With HSE06, we obtain for an intermetallic YNiCu(110) slab (Pmma) (9.4 Å thick film) (remark: doubtful) a density of states within about 0.2 eV of the Fermi level of 0.430 states/eV per atom. With PBEsol+D3(BJ), we obtain for a thin film exposing the (010) face of intermetallic La6Ag5Al (t_film ≈ 8 Å, surface ∥ parent {110}_cubic) a density of states within about 0.2 eV of the Fermi level of 1.053 states/eV per atom. With GAM, we obtain for intermetallic SrPtZn (P4/nmm) a density of states within about 0.2 eV of the Fermi level of 0.415 states/eV per atom. With HSE06, we obtain for an intermetallic Fe2Co2Ni(100) slab (I4mm) (7.4 Å thick film) (remark: doubtful: the run may have ended in a false, metastable or unconverged electronic or spin state) a density of states within about 0.2 eV of the Fermi level of 0.321 states/eV per atom, a spin polarisation near the Fermi level of -29.84 % and a largest spin moment on one atom of 3.245 μB. With PBEsol, we obtain for an intermetallic Fe3Co2Pt4Ni(110) slab (Pmm2) (6.4 Å thick film) a density of states within about 0.2 eV of the Fermi level of 1.024 states/eV per atom, a spin polarisation near the Fermi level of -57.94 % and a largest spin moment on one atom of 3.054 μB. Calculations on the (100) facet of ruthenium tungsten oxide (RuWO5) (Pmma) (5.8 Å thick film) with r2SCAN yield a density of states within about 0.2 eV of the Fermi level of 0.618 states/eV per atom. Calculations on intermetallic Pt2Al3 (P-3m1) with r2SCAN yield a density of states within about 0.2 eV of the Fermi level of 0.164 states/eV per atom. Calculations on an ordered Mg0.25Zn0.75Rh(11-20) slab (R-3m) (4.2 Å thick film) with N12 (remark: doubtful) yield a density of states within about 0.2 eV of the Fermi level of 1.605 states/eV per atom. With PBEsol, we obtain for the (11-20) facet of rhodium zinc antimonide (Rh3Zn2Sb) (P-3m1) (6.5 Å thick film) a density of states within about 0.2 eV of the Fermi level of 0.611 states/eV per atom. With r2SCAN, we obtain for an intermetallic Ru5Rh(010) slab (Cm) (6.7 Å thick film) a density of states within about 0.2 eV of the Fermi level of 1.298 states/eV per atom. With r2SCAN, we obtain for an intermetallic Rh4NiIn5(110) slab (P4/mmm) (8.8 Å thick film) a density of states within about 0.2 eV of the Fermi level of 0.525 states/eV per atom. With r2SCAN, we obtain for hafnium zirconium titanium nitride (HfZr2Ti2N5) (I4mm) a density of states within about 0.2 eV of the Fermi level of 0.379 states/eV per atom.